We ran WC on a 2D form of Sn2NBr (ΔL/L_0 = +1.6% along the in-plane direction orthogonal to a shortest lattice vector, other dimensions clamped) and found that its CBM depth below vacuum is 4.90 eV.

We ran PBE on BaAl2ZrO6 (R32) (pressurized to 2 GPa) and found that its calculated minimum vertical band gap is 3.113 eV.

When RuGa (Pm-3m) (using the RuSi cell parameters) is calculated with r2SCAN, the average DOS within approximately ±0.2 eV of the Fermi level is 0.760 states/eV per atom, the avg. Fermi velocity v_F is 5.428 10⁵ m/s, the G_Hill is 144.4 GPa, the E_Hill is 379.4 GPa, the second-order elastic constant C11 is 480.3 GPa and the second-order elastic constant C12 is 269.9 GPa.

When Ti7Nb2 (P-6m2) (-0.8% axial strain in the [0001] direction) is calculated with PET-OMat-S (machine-learned potential), the strain energy is 0.723 meV/atom and the uniaxial normal stress (compression negative) is -1.644 GPa.

When SiO2 (α-quartz, P3121) at ambient pressure is measured, the electronic permittivity is 2.4. We ran PBE on rutile-type SiO2 (pressurized to 9 GPa) and found that its wavenumber of the lowest-lying optical phonon at the Brillouin zone centre (negative if imaginary) is 212.0 cm⁻¹ and its ε_∞ (isotropic average) is 3.425.

When PdAg3Cu2Sn2 (Pm) is calculated with PET-OMat-S (machine-learned potential), the bulk modulus B_0 is 93 GPa.

When SnC3O8 (C2) is calculated with r2SCAN, the average volume per atom is 9.4 Å^3/atom.

We ran PBE+U on RbFe4SbO7 (P6_3mc) and found that its net spin moment is 0.00 Bohr magnetons per atom.

When ordered WS1.75Te0.25 (P3m1) (+3% axial strain in the [11-20] direction) is calculated with GFN1-xTB (tight binding) (remark: doubtful), the harmonic mean of the directional hole effective masses is 0.686 mₑ.

We ran PBEsol on Ba2ZrGeO6 (Amm2) and found that its shear sound speed (polycrystalline) is 3.494 km/s and its Debye temperature (elastic) is 483.7 K.

When cubic SrZrO3 is calculated with PBEsol, the electron band mass is 0.49 mₑ.

We ran PBEsol on TaP (I4_1md) and found that its second-order elastic constant C44 is 120.1 GPa, its Poisson's ratio (Hill) is 0.262, its longitudinal sound velocity v_l (polycrystalline) is 5.821 km/s, its shear sound speed (polycrystalline) is 3.304 km/s and its Debye temperature (elastic) is 438.9 K.